First-principles data

KLiF2 [#166] by DFT (r2SCAN) => density 1.730 g/cm³, mean distance to the nearest neighbour 1.929 Å, lattice constant a 3.857 Å, lattice constant c 18.78 Å, mean distance from the Li site to its 2 nearest neighbours 1.688 Å
BaAuSn [#194] by PET-MAD-S 1.6 (machine-learned potential) => shear modulus (Hill average) 22.78 GPa, Young's modulus (Hill average) 58.14 GPa, elastic constant C11 89.98 GPa, elastic constant C12 43.28 GPa, elastic constant C13 25.06 GPa, elastic constant C33 49.23 GPa
InAl5AsSb5 [#156], at 3 gigapascals by rev-vdW-DF2 => calculated smallest direct gap 0.617 eV
Mg2AsP7 [#1] by hybrid DFT (HSE06) => highest zone-centre vibration of the computed cell 495.4 cm⁻¹, energy of mixing from MgP4 and MgAs4 in the P21/c structure 11.29 meV/atom